r2SCAN predicts that an H on metal at an O vacancy holding two H (charge +2) in In-Ga-Zn oxide (amorphous, 1:2:1 metal atomic ratio) (remark: such values missed their lab check, which had only other elements; a learned potential made the glass; some sites include a lasting rearrangement of the glass) has a ²H C_Q magnitude (mean of 8 sites) of 0.059 MHz, a smallest ²H NMR quadrupolar coupling magnitude C_Q in a set of 8 sites of 0.034 MHz, a ²H nuclear quadrupole coupling constant C_Q (absolute value, maximum over 8 sites) of 0.079 MHz and a standard deviation (1σ) of the magnitude of the ²H quadrupolar coupling constant C_Q over 8 sites of 0.016 MHz.
HSE06 on r2SCAN geometries gives a hydroxyl's H at interstitial H (charge +1) in In-Ga-Zn oxide (amorphous, 1:4:1 metal atomic ratio) (remark: such values missed their lab check, which had only other elements; a learned potential made the glass; some sites include a lasting rearrangement of the glass) a ²H C_Q magnitude (mean of 32 sites) of 0.246 MHz, a smallest ²H NMR quadrupolar coupling magnitude C_Q in a set of 32 sites of 0.142 MHz, a ²H nuclear quadrupole coupling constant C_Q (absolute value, maximum over 32 sites) of 0.306 MHz, a standard deviation (1σ) of the magnitude of the ²H quadrupolar coupling constant C_Q over 32 sites of 0.049 MHz, a mean abs(C_Q) of ²H over 7 sites where the attached O is coordinated by 2 Ga of 0.251 MHz and a magnitude of the ²H NQCC C_Q, 6-site average for O–H groups bound through O to 1 Ga and 1 Zn of 0.250 MHz.
HSE06 on r2SCAN geometries predicts that an H on metal at an O vacancy holding two H (charge 0) in low-density a-InGaZnO4 (ρ = 5.24 g/cm³) (remark: such values missed their lab check, which had only other elements; a learned potential made the glass; some sites include a lasting rearrangement of the glass) has a ²H C_Q magnitude (mean of 18 sites) of 0.067 MHz, a smallest ²H NMR quadrupolar coupling magnitude C_Q in a set of 18 sites of 0.033 MHz, a ²H nuclear quadrupole coupling constant C_Q (absolute value, maximum over 18 sites) of 0.087 MHz, a standard deviation (1σ) of the magnitude of the ²H quadrupolar coupling constant C_Q over 18 sites of 0.013 MHz, a size of the quadrupole coupling C_Q of ²H, mean over the 5 sites where it's bonded to 1 Ga and 1 Zn of 0.075 MHz and a size of the quadrupole coupling C_Q of ²H, mean over the 3 sites where it's bonded to 1 In and 1 Zn of 0.068 MHz.